Computed values

Within PBE0-D3(BJ)//ωB97X-D3(BJ), the initial complex formed between ScBr2Cl and HCl in the gas phase before protolytic cleavage to ScBrCl2 and HBr (multiplicity = 1) (remark: not checked against measurements) is found to have an enthalpy minus the summed enthalpies of the isolated reactants, all at 298 K of -59.1 kJ/mol.

the reactant complex of the gas-phase protolysis RuF5 + HI → RuF4I + HF (quartet) was studied in PBE0-D3(BJ)//ωB97X-D3(BJ) (remark: not checked against measurements), where its enthalpy minus the summed enthalpies of the isolated reactants, all at 298 K equals -81.8 kJ/mol.

the gas-phase adduct of RhCl3 with HBr preceding oxidative addition to form RhHBrCl3 (multiplicity = 1) was studied in PW6B95-D3(BJ)//ωB97X-D3(BJ) (remark: not checked against measurements; a ground state's spin is unsure), where its enthalpy minus the summed enthalpies of the isolated reactants, all at 298 K equals -48.1 kJ/mol.

Within ωB97M-V//ωB97X-D3(BJ), the reactant complex of the gas-phase protolysis Ru(acac)2(CO)2 + CH3CH(CH3)OH → Ru(CH3CH(CH3)O)(acac)(CO)2 + Hacac (singlet; Hacac: acetylacetone (enol), acac: acetylacetonate) (remark: not checked against measurements) is found to have an enthalpy minus the summed enthalpies of the isolated reactants, all at 298 K of -35.0 kJ/mol.

the pre-reactive complex for gas-phase oxygen atom transfer, Mo(CH2CHCHCH2)2 + N2O -> MoO(CH2CHCHCH2)2 + N2 (triplet state) was studied in r²SCAN-D4//ωB97X-D3(BJ) (remark: not checked against measurements), where its enthalpy minus the summed enthalpies of the isolated reactants, all at 298 K equals -32.2 kJ/mol.

Within PW6B95-D3(BJ)//ωB97X-D3(BJ), an intermediate in the gas-phase ligand metathesis IrCl3 + AlI3 → IrCl2I + AlClI2 (triplet PES, product bonds already made and reactant bonds still in place) (remark: not checked against measurements; strong spin-orbit coupling is left out) is found to have an enthalpy minus the summed enthalpies of the isolated reactants, all at 298 K of -199.5 kJ/mol.

Within PBE0-D3(BJ)//ωB97X-D3(BJ), the product complex of the gas-phase ligand exchange Ru(CH2CHCH2)2(cod) + Si2H6 → RuH(CH2CHCH2)(cod) + CH2CHCH2SiH2SiH3 (singlet; cod: 1,5-cyclooctadiene) (remark: not checked against measurements) is found to have an enthalpy minus the summed enthalpies of the isolated reactants, all at 298 K of -40.0 kJ/mol.

Within ωB97M-V//ωB97X-D3(BJ), the product complex for the gas-phase protonolysis reaction Ta(CH3O)5 + HI → Ta(CH3O)4I + CH3OH (multiplicity = 1) (remark: not checked against measurements) is found to have an enthalpy minus the summed enthalpies of the isolated reactants, all at 298 K of -95.0 kJ/mol.

Within PBE0-D3(BJ)//ωB97X-D3(BJ), the product complex of the gas-phase abstraction Co(tmeda)Cl2 + OH → Co(CH3N(CH3)CH2CHN(CH3)CH3)Cl2 + H2O (triplet; tmeda: tetramethylethylenediamine) (remark: not checked against measurements; spin-contaminated) is found to have an enthalpy minus the summed enthalpies of the isolated reactants, all at 298 K of -155.9 kJ/mol.

Within ωB97M-V//ωB97X-D3(BJ), the reactant complex of the gas-phase oxidative addition CuCp + HI → CuHCpI (multiplicity = 1) (remark: not checked against measurements) is found to have an enthalpy minus the summed enthalpies of the isolated reactants, all at 298 K of -82.4 kJ/mol.

Within PW6B95-D3(BJ)//ωB97X-D3(BJ), the product complex of the gas-phase ligand exchange Hf(N(CH3)2)4 + AlCl3 → Hf(N(CH3)2)3Cl + Al(N(CH3)2)Cl2 (multiplicity = 1) (remark: not checked against measurements) is found to have an enthalpy minus the summed enthalpies of the isolated reactants, all at 298 K of -271.3 kJ/mol.

the product complex of the gas-phase ligand exchange Ti(CH3)3I + Al(CH3)3 → Ti(CH3)4 + Al(CH3)2I (singlet) was studied in PW6B95-D3(BJ)//ωB97X-D3(BJ) (remark: not checked against measurements), where its enthalpy minus the summed enthalpies of the isolated reactants, all at 298 K equals -39.9 kJ/mol.